{"formula": "Nb_5 cluster adsorbed on bare tetragonal W₂N(001) adopting the β-Mo₂N structure", "case": "energetically best mounded or standing shape", "xc": "GGA-PBEsol", "remark": "the surface is metastable, as it has a lower form", "smallest Nb-Nb separation within the cluster [Å]": 2.51, "distance to the nearest surface N atom [Å]": 2.04, "cluster net charge from Bader analysis [e]": 1.66, "cluster-projected net spin moment, Hirshfeld scheme [μ_B]": 0.0, "adhesion energy relative to the free cluster frozen in its supported geometry (positive = bound) [eV]": 18.93}